ordered ZnTe0.2S0.8 (I-4m2, #119)
functional: r2SCAN+rVV10
bulk modulus: 74 GPa

Y3Ga4 (Immm, #71)
functional: r²SCAN
shear modulus: 54 GPa
Young's modulus: 130 GPa

Sc8Te (I4/mmm, #139)
functional: GGA-PBEsol
formation energy: -0.20 eV per atom

Y3Ge2 (2 1 1) surface (P4/mbm, #127)
functional: r²SCAN
work function: 3.30 eV

cubic double perovskite Sr2CrMoO6
functional: r²SCAN
formation energy: -2.77 eV per atom

Sc4AsS3 (R-3m, #166)
functional: r²SCAN
shear modulus: 62 GPa
Young's modulus: 154 GPa

Hf5N2 (C2/c, #15), dilute Au solute
functional: r²SCAN
heat of solution of Au: 1.39 eV
heat of solution of Au at saturation: 2.79 eV
change of volume by one atom of Au: -1.9 Å³

KSrBiHfO6 (F-43m, #216)
functional: r²SCAN
computed band gap: 2.15 eV

Ce3AsS3 (P213), (100) surface
functional: r²SCAN
remark: on (100), with the saddle 0.41 eV below the gas
barrier to splitting gaseous NH3 in r2SCAN: 0.00 eV

rubidium lanthanum tungstate (1 1 0) surface (C2/m, #12)
functional: HSE06, with the vacuum from r2SCAN+rVV10
ionisation energy by HSE06: 7.01 eV
electron affinity by HSE06 at the most stable face: 1.78 eV

AgZnGaSe3 (1 0 0) surface (C222, #21)
functional: r2SCAN+rVV10
surface energy: 0.52 J/m²

Tl3(CO3)F (10-11) surface (P6_3/m, #176)
functional: band alignment in G0W0 (on r2SCAN's bands)
ionisation energy by G0W0 at the most stable face: 6.79 eV
electron affinity by G0W0 at the most stable face: 2.40 eV

orthorhombic GdTiO3
functional: r²SCAN
volume: 11.7 Å³ per atom

Zr2BS (0001) surface (P6_3/mmc, #194)
functional: the study of adsorption in HSE06+D4 (starting from r2SCAN's structures)
adsorption energy of H by HSE06+D4: -1.17 eV

Zr2CuSi2 (3 1 1) surface (C2/m, #12)
functional: r2SCAN+rVV10
surface energy: 2.21 J/m²

Be15CrS16 (R3m, #160)
functional: r²SCAN
remark: the magnetic order is undecided
net magnetic moment: 0.12 μB per atom

LaTi2Rh2 (I4/mmm, #139)
functional: r²SCAN
net magnetic moment: 0.00 μB per atom

YInS3 (Pnma, #62)
functional: r²SCAN
density: 4.51 g/cm³
energy above competing phases: 54 meV/atom
cohesive energy: 4.60 eV/atom

HfSnS3 (0 0 1) surface (Pnma, #62)
functional: r2SCAN+rVV10
surface energy: 0.23 J/m²

Mg8Cd8OTe3Se12 (C2, #5)
functional: HSEsol
computed band gap: 1.88 eV

tribarium silicate (I4/mcm, #140), start: r²SCAN
functional: GW (G0W0 from r2SCAN)
computed band gap: 5.73 eV

rock-salt ThC (Fm-3m)
functional: r²SCAN
density: 10.51 g/cm³
cohesive energy: 7.19 eV/atom
states at Fermi level: 0.395 per eV per atom
experiment: density 10.65 g/cm³ (fcc), cohesive energy 1435 kJ/mol (heats of formation)

Sc2Mn3Ir (C2/m, #12)
functional: r²SCAN
bulk modulus: 102 GPa

Zr2Ni3Si4 (Cmce)
functional: r²SCAN
elongation of the equilibrium shape: 1.04
flatness of the equilibrium shape: 1.06
share of the equilibrium shape on its main form of face: 29.4 %
mean surface energy of the equilibrium shape: 1.95 J/m²
formation energy of a 5 nm particle: -0.601 eV per atom
sphericity of the equilibrium shape: 0.96